Within PBE, the (110) face of NbN in I41md (thickness t = 5.1 Å) is found to have a surface energy of 2.72 J m-2.
Within r2SCAN, a neutral Pb antisite on the Se site in Pb2SeTe in P-1 (cell size N_atoms = 32) (remark: doubtful: the moment doesn't fit the electron count, so bands are partly filled on this k-mesh) is found to have a net spin magnetic moment per cell of 0.834 Bohr magnetons and a maximum atom-resolved spin moment of 0.147 Bohr magnetons.
Within r²SCAN+rVV10, the (010) face of Co3NiSi2 in P21/m (thickness t = 5.5 Å) is found to have a mean density of states in a window of roughly ±0.2 eV centred on EF of 1.170 states/eV per atom.
Within PBEsol, the (11-20) face of CsCd4P3 in R-3m (thickness t = 6.5 Å) is found to have a surface energy of 0.49 J m-2.
Within PBE+D3(BJ), In3Ga5Te2Se2S4 in P3m1 is found to have a D_calc of 4.952 g/cc, an average distance from each atom to its closest neighbor of 2.528 Å, a lattice constant a of 3.856 Å, a length of lattice vector c of 32.14 Å, a mean separation ⟨d⟩ between indium and its 4 closest neighbors of 2.637 Å and a mean separation ⟨d⟩ between gallium and its 4 closest neighbors of 2.499 Å.
A film with its surfaces parallel to the (010) planes of MgZn3O4 (~8 Å thick ({110} of the parent tetragonal lattice), outermost Zn replaced by Cd) was studied in LDA, where its work function Φ equals 5.96 eV.
ZnCuF4 in I4/mcm was studied in r2SCAN, where its magnetic moment per atom equals 0.17 μB/atom.
Within optB88-vdW, Hf substituting for Nb in NbP in I41md (1 in 18) (remark: doubtful: it includes the strain energy of another functional's geometry) is found to have a substitution energy E_sub of -0.38 eV.